DFT results

With r2SCAN+rVV10, we obtain for the reaction O-H* + CoCp2 → O-Co(C5H5)* + CpH (CoCp2 = bis(cyclopentadienyl)cobalt) at a full inhibitor layer of bis(dimethylamino)dimethylsilane (bound by SiMe2(NMe2)2 + H* → SiC4H12N* + C2H7N; 0.7 per nm²) on SiOCH, modeled as methylated amorphous SiO<sub>2</sub> with 2.8 Si-CH<sub>3</sub> and 1.4 OH per nm² (1.45 nm² cell) (remark: not checked against measurements; one patch of a glass that a learned potential made; the slab may have a lower form) an energy of the adsorbed products relative to the separated reactants of 0.19 eV and an E(separated products) − E(separated reactants) of 1.49 eV. With transition-state theory on r2SCAN+rVV10, we obtain for tetrakis(ethylmethylamido)hafnium adsorbed on a full inhibitor layer of acetylacetone (enol) (bound by Hacac → C5H7O2* + ½ H2; 2.7 per nm²), less one molecule per cell, on bare tungsten(110) (1.48 nm² cell, gas at 10 Pa) (remark: not checked against measurements; with estimated vibrations) a log10 of the equilibrium fractional coverage by the intact molecule at 250 °C, ignoring reactions of -7.1.